* the reaction CH2C(C)CH2* → CH2C(C)CH* + H* on Mo(111): optB88-vdW//rev-vdW-DF2 (remark: not checked against measurements) reaction energy (each species adsorbed separately) -0.33 eV
* scission of surface-bound CNC(CH3)NC into surface-bound CH3CNC and CN on Rh(111): optB88-vdW//rev-vdW-DF2 (remark: not checked against measurements) reaction energy (each species adsorbed separately) 1.30 eV
* the reaction Ru(tmm)* → Ru* + tmm* on Ru(10-15), tmm: trimethylenemethane: rev-vdW-DF2 (remark: this method puts whole depositions too far uphill) reaction energy (each species adsorbed separately) -0.05 eV
* Si(100)-(2×1):H with one H per dimer atom, reaction Si-H* + PCl3 → Si-Cl* + PHCl2, slab cell with a surface area of 1.18 nm²: optB88-vdW//r2SCAN+rVV10 (remark: not checked against measurements) reaction energy (from the separated reactants to the adsorbed products) -0.94 eV, reaction energy (from the separated reactants to the separated products) -0.56 eV, desorption energy of the gaseous product 0.38 eV
* cyclo[C(CH2CH3)(SiH3)CHCHCHCH]* decomposition to adsorbed ethylcyclopentadienyl and SiH3* over Si-terminated CoSi2(111): rev-vdW-DF2 (remark: not checked against measurements) reaction energy (each species adsorbed separately) -1.20 eV
* the reaction H2* → 2 H* on Ir(111) precovered with 16.5 Si per nm², 1.03 nm² cell: r2SCAN+rVV10//rev-vdW-DF2 (remark: not checked against measurements; the surface itself rearranges; the layer has a lower arrangement that the search missed; the layer is metastable) reaction energy (each species adsorbed separately) -1.40 eV
* surface reaction CH2NH_ads → CH2_ads + NH_ads at the N/Ti-terminated (100) surface of TiN: rev-vdW-DF2 (remark: not checked against measurements) reaction energy (each species adsorbed separately) 1.17 eV
* SiBr3Cl* → SiBr3* + Cl* on the Si-terminated TaSi2(10-12) surface: r2SCAN+rVV10//rev-vdW-DF2 (remark: not checked against measurements) reaction energy (each species adsorbed separately) -1.21 eV